{"formula": "Cs1 H1 S1 (101)", "sg": "I4/m, no. 87", "case": "H termination above CsS₂H, from the bulk band edges", "xc": "r²SCAN+rVV10", "VBM depth below vacuum [eV]": 4.75}
{"formula": "Al1 Ga1 Sb2 (100)", "sg": "P4̄m2, no. 115", "case": "GaSb termination above AlSb, from the bulk band edges", "xc": "DFT-HSE06", "EA [eV]": 3.92}